Computed values

r²SCAN+rVV10//rev-vdW-DF2 predicts that alpha-MoSi<sub>2</sub> [I4/mmm] has a harmonic formation enthalpy at 298 K of -0.496 eV per atom.
a collision-limit estimate on ωB97M-V//PBE0-D3(BJ) predicts that the gas-phase reaction [Sr(OH)2]2 → 2 Sr(OH)2 (remark: not checked against measurements) has a maximum possible log10 k∞ at 200 °C, k∞ in s⁻¹ of -10.1, a maximum possible log10 k∞ at 300 °C, k∞ in s⁻¹ of -5.3 and a maximum possible log10 k∞ at 400 °C, k∞ in s⁻¹ of -2.0.
r2SCAN meta-GGA gives an O atom (bonded to 4 In; to 3 In without the defect; 3.73 Å from the defect) at an O vacancy holding one H (charge +1; as H on metal; the missing O was bonded to 3 In; nearest metals In at 1.9 Å, In at 2.2 Å, In at 2.8 Å, In at 3.3 Å and In at 3.6 Å) in In-Ga-Zn oxide (amorphous, 10:1:1 metal atomic ratio) (remark: not checked against measurements; a learned potential made the glass; without the cell's charged background, about 0.2 eV higher per unit of positive charge; with the core hole its sign may differ) an initial-state contribution to the O 1s binding energy shift from the average over O atoms in the defect-free film of 0.10 eV and an initial-state contribution to the O 1s binding energy shift, referenced to the same atom with no defect present of 0.11 eV.
r2SCAN meta-GGA gives Ag [Fm-3m] (under (110)[1-10] shear, all other stress components relaxed) (remark: so low a stress is rough, and there may be a later peak) a shear stress based on instantaneous area at a shear strain γ of 1.4% of 0.20 GPa, a shear stress based on instantaneous area at a shear strain γ of 3.5% of 0.49 GPa, a shear stress based on instantaneous area at a shear strain γ of 7% of 0.93 GPa, a shear stress based on instantaneous area at a shear strain γ of 10.5% of 1.25 GPa, a shear stress based on instantaneous area at a shear strain γ of 12.2% of 1.34 GPa and a shear stress based on instantaneous area at a shear strain γ of 14% of 1.37 GPa.